Calculated properties

Calculations on Ca₅La [P4/mmm, tetragonal] with r²SCAN yield a colour parameter L* of 86, a CIELAB a* of 0.00, a CIE b* of 7 and a C* (CIELAB color) of 8.
Calculations on Ni₂MnAl [P4/mmm, tetragonal] with r²SCAN yield a colour parameter L* of 75, a CIELAB a* of 3, a CIE b* of 4 and a C* (CIELAB color) of 5.
With r²SCAN, we obtain for Pd₃Pt₃Ge₂ [Pmmm, orthorhombic] a colour parameter L* of 84, a CIELAB a* of 0.00, a CIE b* of -1 and a C* (CIELAB color) of 1.
Calculations on Mg₃Ag₄Zn₂ [C2/m, monoclinic] with r²SCAN yield a colour parameter L* of 78, a CIELAB a* of 0.00, a CIE b* of -9 and a C* (CIELAB color) of 9.
With r²SCAN, we obtain for MgZrPd₂Cu₂Al₂ [P-4m2, tetragonal] a colour parameter L* of 75, a CIELAB a* of 5, a CIE b* of 7 and a C* (CIELAB color) of 8.
With r²SCAN, we obtain for rammelsbergite (NiAs₂) a colour parameter L* of 81, a CIELAB a* of -1, a CIE b* of 0.00 and a C* (CIELAB color) of 1.
With r²SCAN, we obtain for ordered Ba₀.₅Ca₀.₅Au [Amm2, orthorhombic] a colour parameter L* of 67, a CIELAB a* of 14, a CIE b* of 3 and a C* (CIELAB color) of 14.
With r²SCAN, we obtain for La₂Pd₆Si [Immm, orthorhombic] a colour parameter L* of 74, a CIELAB a* of 2, a CIE b* of 4 and a C* (CIELAB color) of 4.
With r²SCAN, we obtain for Sr₂SnSi₂ [Cmmm, orthorhombic] a colour parameter L* of 69, a CIELAB a* of 3, a CIE b* of -5 and a C* (CIELAB color) of 6.
Calculations on Mg₂Rh₅B₂Sb [P4/mbm, tetragonal] with r²SCAN yield a colour parameter L* of 75, a CIELAB a* of 1, a CIE b* of 1 and a C* (CIELAB color) of 2.
With r²SCAN, we obtain for Sr₃Al₃Ge₂ [Cmcm, orthorhombic] a colour parameter L* of 73, a CIELAB a* of 1, a CIE b* of -3 and a C* (CIELAB color) of 3.
With r²SCAN, we obtain for MgPdAs [F-43m, cubic] a colour parameter L* of 55, a CIELAB a* of 44, a CIE b* of 4 and a C* (CIELAB color) of 44.
Calculations on Ir₂PtZn₈ [Cmmm, orthorhombic] with r²SCAN yield a colour parameter L* of 81, a CIELAB a* of -1, a CIE b* of 7 and a C* (CIELAB color) of 7.
With r²SCAN, we obtain for LaNi₂RuGa₄ [R-3m, rhombohedral] a colour parameter L* of 76, a CIELAB a* of 0.00, a CIE b* of 1 and a C* (CIELAB color) of 1.
With r²SCAN, we obtain for LaZnAl [Imma] a colour parameter L* of 84, a CIELAB a* of -2, a CIE b* of 0.00 and a C* (CIELAB color) of 2.
Calculations on Cu₆Au₈Ga [R-3, rhombohedral] with r²SCAN yield a colour parameter L* of 85, a CIELAB a* of 4, a CIE b* of 9 and a C* (CIELAB color) of 10.